DFT results

crystal & theory & remark & result \\
\hline
ZnTe (100) [F$\bar{4}$3m] grown on BaNiF$_6$ (11$\bar{2}$0) [R$\bar{3}$m] & r2SCAN+rVV10 & - & W$_{sep}$ 0.682 J/m2; shortest nearest-neighbor distance across the interface 1.95 Å; dipole potential step across the interface -1.72 eV \\
Cu (100) [Fm$\bar{3}$m] grown on AsS$_2$ (100) [P2$_1$] & r2SCAN+rVV10 & this method failed a lab check: work of separation & W$_{sep}$ 1.40 J/m2 \\
Cmce Ga(100) on Pm-3m TmIn3(100) & r2SCAN+rVV10 & - & W$_{sep}$ 1.63 J/m2; shortest nearest-neighbor distance across the interface 2.76 Å; Φ(Ga) − Φ(TmIn$_3$) 0.940 eV \\
P-3m1 La2O2Se(0001) on P63/mmc MoTe2(0001) & r2SCAN+rVV10 & - & W$_{sep}$ 0.364 J/m2; shortest nearest-neighbor distance across the interface 3.19 Å; dipole potential step across the interface -0.132 eV \\